- gas–solid reaction PtF6(g) + 3 H2O(g) → Pt(s) + 3/2 O2(g) + 6 HF(g), written per PtF6 molecule: ωB97M-V with measured sublimation enthalpies (remark: this method missed its lab check) change in enthalpy on reaction, ΔH, at 298 K -3.84 eV
- reaction W(CH3)6(g) + (CH3)2NNH2(g) → W(s) + CH3NCH2(g) + HCN(g) + 5 CH4(g): ωB97M(2) with measured sublimation enthalpies (remark: the same calculation in ωB97M-V missed its lab check) change in enthalpy on reaction, ΔH, at 298 K -4.88 eV
- reaction Ni(iPr-dad)2(g) + 10 CH3CH2OH(g) → Ni(s) + 10 CH2CHOH(g) + 4 HCN(g) + 12 CH4(g), iPr-dad: 1,4-diisopropyl-1,4-diazabutadiene: ωB97M(2) with measured sublimation enthalpies (remark: the same calculation in ωB97M-V missed its lab check) change in enthalpy on reaction, ΔH, at 298 K 8.08 eV
- reaction Ir(C2H4)2(acac)(g) + 7/2 O2(g) → Ir(s) + 9 CO(g) + 15/2 H2(g), acac: acetylacetonate: ωB97M-V with measured sublimation enthalpies (remark: this method missed its lab check) change in enthalpy on reaction, ΔH, at 298 K -7.25 eV
- reaction Ru(acac)3(g) + 5 O3(g) → Ru(s) + 6 CO2(g) + 9 CO(g) + 21/2 H2(g), acac: acetylacetonate: ωB97M(2) with measured sublimation enthalpies (remark: the same calculation in ωB97M-V missed its lab check) change in enthalpy on reaction, ΔH, at 298 K -32.14 eV
- reaction Mo(N(CH3)2)4(g) + 2 CH3OH(g) → Mo(s) + 4 HN(CH3)2(g) + 2 HCHO(g): ωB97M(2) with measured sublimation enthalpies (remark: the same calculation in ωB97M-V missed its lab check) change in enthalpy on reaction, ΔH, at 298 K -0.01 eV
- reaction 1/2 [Cu(Me-amd)]2(g) → Cu(s) + 1/2 HMe-amd(g) + 1/2 CH3CHNCH3(g) + 1/2 HCN(g), HMe-amd: N,N'-dimethylacetamidine, Me-amd: N,N'-dimethylacetamidinate: CCSD(T) with measured sublimation enthalpies change in enthalpy on reaction, ΔH, at 298 K 0.58 eV
- reaction Mo((CH3)3CN)2(N(CH3)2)2(g) + 2 SiH3N(CH3)2(g) → MoSi2(s) + 2 CH3C(CH2)CH3(g) + 4 CH3NCH2(g) + 6 H2(g) + N2(g): ωB97M(2) with measured sublimation enthalpies and rev-vdW-DF2's formation energy of the solid (remark: the same calculation in ωB97M-V missed its lab check) change in enthalpy on reaction, ΔH, at 298 K 3.64 eV
- deposition of Mo5Si3(s) from 5 Mo(C6H6)2(g) and 3 SiH4(g) with release of 10 C6H6(g) and 6 H2(g): CCSD(T) with measured sublimation enthalpies and rev-vdW-DF2's formation energy of the solid change in enthalpy on reaction, ΔH, at 298 K -12.12 eV
- reaction 2 Ni(CH2CHCH2)Cp(g) + 31 Al(CH3)2Cl(g) → Ni2Al3(s) + 25/2 AlCp(g) + 31/2 Al(CH3)Cl2(g) + 97/2 H2(g): CCSD(T) with measured sublimation enthalpies and rev-vdW-DF2's formation energy of the solid change in enthalpy on reaction, ΔH, at 298 K 31.34 eV
- overall reaction TiCl4(g) + 12 SiH2I2(g) = TiSi2(s) + 6 SiI4(g) + 4 SiH3Cl(g) + 6 H2(g): CCSD(T) with measured sublimation enthalpies and rev-vdW-DF2's formation energy of the solid change in enthalpy on reaction, ΔH, at 298 K -0.85 eV
- the reaction RhCp(CO)2(g) + 25/2 O3(g) → Rh(s) + 5 CO2(g) + 2 CO(g) + 25/2 O2(g) + 5/2 H2O(g): ωB97M-V with measured sublimation enthalpies (remark: this method missed its lab check) change in enthalpy on reaction, ΔH, at 298 K -50.84 eV
- reaction ScI3(g) + 5/4 Si2H6(g) → ScSi(s) + 3/2 SiI2(g) + 15/4 H2(g), per ScI3 consumed: CCSD(T) with measured sublimation enthalpies and rev-vdW-DF2's formation energy of the solid change in enthalpy on reaction, ΔH, at 298 K 2.03 eV
- reaction Co(iPr-amd)2(g) + 2 SiH2Cl2(g) → CoSi2(s) + 2 CH3CH(CH3)NCCH2(g) + 2 CH3CN(g) + C2H4(g) + 3 H2(g) + 4 HCl(g), iPr-amd: N,N'-diisopropylacetamidinate: ωB97M(2) with measured sublimation enthalpies and rev-vdW-DF2's formation energy of the solid (remark: the same calculation in ωB97M-V missed its lab check) change in enthalpy on reaction, ΔH, at 298 K 7.53 eV
- the reaction Cu(hfac)(cod)(g) + 3 AlH3(N(CH3)3)(g) → CuAl2(s) + AlH2(hfac)(g) + cod(g) + 3 N(CH3)3(g) + 7/2 H2(g), cod: 1,5-cyclooctadiene, hfac: hexafluoroacetylacetonate: ωB97M-V with measured sublimation enthalpies and rev-vdW-DF2's formation energy of the solid (remark: this method missed its lab check) change in enthalpy on reaction, ΔH, at 298 K -1.12 eV
- the reaction Sc(Me-amd)Cp2(g) + Al(N(CH3)2)3(g) → ScAl(s) + 15/2 C2H2(g) + 5 HCN(g) + 17/2 H2(g), Me-amd: N,N'-dimethylacetamidinate: CCSD(T) with measured sublimation enthalpies and rev-vdW-DF2's formation energy of the solid change in enthalpy on reaction, ΔH, at 298 K 26.97 eV
- net reaction Co(CH2CHCH2)(CO)3 (gas) + 6 H2O (gas) ⟶ Co (solid) + 3 CO2 (gas) + 3 CO (gas) + 17/2 H2 (gas): ωB97M-V with measured sublimation enthalpies (remark: this method missed its lab check) change in enthalpy on reaction, ΔH, at 298 K 2.38 eV